fluorinated (10-10) facet of wurtzite-phase ZnO carrying 11.9 F per square nanometre, ligand transfer F* + CH3OH → OCH3* + HF, which hands OCH3 to a top Zn atom (originally bonded to 4 F and 1 O), A = 1.34 nm² per surface cell by r2SCAN+rVV10 (remark: the surface is metastable, as it has a lower form) => O-Zn distance of the newly formed bond in the product 1.94 Å